r2SCAN run on Ta3TiC2Sn2 [P3m1] finished: resistivity ρ at 300 K = 20 μΩ cm
N12 run on ullmannite-type IrSbSe finished: formation energy = -0.4 eV per atom
evGW@r²SCAN run on LaBiAl₂O₆ [I4mm] finished: calculated bandgap energy = 5.1 eV
PBEsol on HSE06 bands + spin-orbit coupling run on SbNO [Cc] finished: direction-averaged μ_e at 300 K = 64.32 cm2/V·s
PBEsol run on HfTi₂SSe₅ [P3m1], keeping the HfSn₂SSe₅ lattice (remark: doubtful: the gap is so narrow that the bands may be crossed or inverted) finished: calculated bandgap energy = 0.1 eV
PBEsol run on MgZnO₂ [R3m], under biaxial strain of -2% in the (0001) plane (remark: doubtful) finished: m_h* (harmonic average over directions) = 0.737 mₑ
PET-OMAD-S (machine-learned potential) run on AuSbSe₂ [R3̄m] (remark: without LO-TO splitting) finished: ω_max(Γ) = 255 1/cm
HSE06+D3 run on KH₂I [Pmmn] finished: calculated bandgap energy = 5.3 eV
PBEsol run on RuNiP [P-62m] finished: minimum optical phonon frequency ω_min at the Γ point (imaginary modes negative) = 62.36 1/cm
PET-OMat-S (machine-learned potential) run on InAu2Sb [R-3m], +2.4% uniaxial strain along [1-100], other dimensions held (remark: doubtful: it relaxed to a cell whose proportions differ from the given one's by over 8%; without LO-TO splitting) finished: ω_max(Γ) = 95 1/cm
rSCAN run on Ti₃Sn [Pm3̄m] (remark: doubtful) finished: average band velocity magnitude at E_F = 1.890 10⁵ m/s
WC run on Zr₃Zn [Pm3̄m] (remark: without LO-TO splitting) finished: ω_max(Γ) = 203 1/cm
r2SCAN run on WAl₄ [I4/m] finished: V/N = 15 Å³ per atom
HSE06 run on CuY₃N [Pm3̄m] (remark: without LO-TO splitting) finished: ω_max(Γ) = 359 1/cm
PET-MAD-S 1.6+D3(BJ) (machine-learned potential) run on Ba4TeSe3 [R-3m] finished: bulk modulus B = 38 GPa
PBEsol run on Ba2CaSnTe4 [P2/m] (remark: doubtful) finished: effective mass of electrons = 0.39 mₑ